zircon-type HfSiO4, hydrogen-boron pair (H_{i}–B_{Si}), charge 0, atom: B with 3 O at 1.39 to 1.41 Å, part of the defect by r2SCAN ΔSCF (remark: such values missed their lab check, which had only other elements) → core-level B 1s binding-energy shift (relative to B on Si's site at charge -1) 0.47 eV, initial-state part of the B 1s shift (relative to B on Si's site at charge -1) 0.34 eV, final-state (screening) part of the B 1s shift (relative to B on Si's site at charge -1) 0.13 eV
BN (space group F-43m), S on N's site next to a vacancy of B, charge -2, atom: B with 3 N at 1.55 to 1.56 Å and 1 S at 1.79 Å, 1.8 Å from the defect by PBEsol ΔSCF on r2SCAN geometries (remark: such values missed their lab check, which had only other elements) → core-level B 1s binding-energy shift (relative to the perfect crystal) -1.82 eV
GaN, cadmium-boron pair (CdGa–BGa), charge -1, atom: B with 4 N at 1.57 to 1.71 Å, part of the defect by HSE06 ΔSCF on r2SCAN geometries (remark: such values missed their lab check, which had only other elements) → core-level B 1s binding-energy shift (relative to B on Ga's site at charge 0) -0.54 eV